Computed values

crystal  space group  system  method  remark  result
Ga2NTi6  #164  double counting: fixed, bands: r2scan, kelvin: 600  r2SCAN+DMFT at 600 K with a fixed double counting  -  magnetic-ion contribution to the states at the poorer edge of the DMFT gap (0 if there is no gap or a wide band sets it) 0.00 %
CaN2Ti  #141  -  HSE06  -  calculated bandgap energy 0.39 eV
LaBi2O4Br  P21/c  start: HSE06  G₀W₀@HSE06  -  minimum direct G0W0 band gap (HSE06 starting point) 3.99 eV; G0W0 offset of the lowest direct gap above the band gap (HSE06 starting point) 0.08 eV
CuMn2O8P2  #2  -  r2SCAN+U  -  bulk modulus B_0 88 GPa
Au4Y3Zn2(122) surface  #38  -  r2SCAN  -  surface energy σ 1.18 J m-2
Li4O8Sn3  #166  -  HSE06  -  calculated bandgap energy 4.43 eV
half-Heusler GeInLi(110) surface  -  -  r2SCAN  -  surface energy σ 0.70 J m-2
O7P4Se  #2  -  r2SCAN+rVV10  -  magnetic moment 0.00 μB per atom
Ag2Pd  #164  -  r2SCAN  -  ρ 10.91 g/cc; energy above the convex hull of competing phases 17 meV per atom; crystal binding energy relative to isolated atoms 3.34 eV/atom; DOS(E_F) 0.35 per eV per atom
O9V4Zn2  #2  -  r2SCAN+U  -  bulk modulus B_0 203 GPa
ReTaTi4  #123  -  r2SCAN  -  ρ 9.21 g/cc; crystal binding energy relative to isolated atoms 5.81 eV/atom; DOS(E_F) 0.99 per eV per atom
Pt5Ti2V  #72  -  r2SCAN+DMFT at 600 K with a fixed double counting  -  magnetic-ion contribution to the states at the poorer edge of the DMFT gap (0 if there is no gap or a wide band sets it) 0.00 %
AgPSr  #194  -  r2SCAN  -  shear modulus G 39 GPa; Young's modulus E 98 GPa
O5Sc2Ti(110) surface  #36  -  r2SCAN  -  ionization potential (IP) 6.41 eV
Mg3NbRh4  #47  -  r2SCAN  -  mass fraction released as Mg in the first step 5.6 %
CaMnSe2  #166  -  r2SCAN+rVV10  -  formation enthalpy -1.58 eV/atom
Co4FeGa  #156  -  r2SCAN  -  magnetic moment 1.64 μB per atom
MnO4Sc2  #227  -  derived from the RPA on the spins' coupling (on r2SCAN+U's orbitals)  -  E_FM − E_AFM for the lowest antiparallel configuration (RPA) 3.4 meV per magnetic atom
AsS2Sb2  #12  -  r2SCAN+rVV10  -  shear modulus G 22 GPa; Young's modulus E 55 GPa
Ba3RuO6  P21/c  -  constrained RPA (on r2SCAN's bands without spin)  -  constrained-RPA Hund's rule coupling in the frontier d manifold 0.20 eV; ratio (cost of electron transfer between two ions)/(orbital broadening by hopping) 3.26; U/W (cRPA, frontier d bands) 3.18; partially screened Coulomb interaction U of the frontier d bands (cRPA) 2.5 eV
CuMn3  #63  -  r2SCAN  -  bulk modulus B_0 92 GPa
GeNa4O4  #2  -  r2SCAN  -  magnetic moment 0.00 μB per atom
Ba3Ga(BO3)3  R-3  -  r2SCAN  -  V/N 13.1 A^3/atom
Ni3Zn(110) surface  #139  -  r2SCAN  -  work function 4.28 eV
CuV2O6  P-1  -  r2SCAN  -  K 42 GPa; shear modulus G 30 GPa; Young's modulus E 72 GPa
Gd2O7Ru2  #227  -  PBEsol+DMFT at 600 K, paramagnetic  -  max. local √⟨m_z²⟩ (DMFT) 2.06 Bohr magnetons; maximum persistent local moment μ_loc (one Cartesian component, paramagnetic DMFT) 1.64 Bohr magnetons; E_g (DMFT, paramagnetic) 0.0 eV
Mn2Rh  #63  -  r2SCAN  not an altermagnet  degree of spin polarisation of a current flowing in the best direction 0.00 %; max. AM spin splitting 0.00 eV; average altermagnetic spin splitting 0.000 eV
Sn2SrZn  #11  -  r2SCAN  -  shear modulus G 23 GPa; Young's modulus E 60 GPa
spinel Cu2GeO4  I41/amd  -  r2SCAN  -  shear modulus G 55 GPa; Young's modulus E 142 GPa
BeO4Se  #82  -  HSE06  -  calculated minimum direct band gap 6.92 eV
AsTeY  #62  -  a photovoltaic cell's simulation (drift-diffusion, with HSE06's gap and AMSET on r2SCAN's bands)  -  photovoltaic efficiency η in sunlight 0.25 %; fill factor (FF) under sunlight 27 %; short-circuit current per unit incident power under solar illumination 496 mA/W; Voc (solar illumination) 0.02 V
Pd2AuIn2  Cmc21  -  r2SCAN  -  formation enthalpy -0.45 eV/atom